DFT (PBE) predicts that Al12Hf3Sc (space group P4mm) (under uniaxial strain of -3% in the [001] direction, other dimensions fixed) has a theoretical bandgap of 0.0 eV.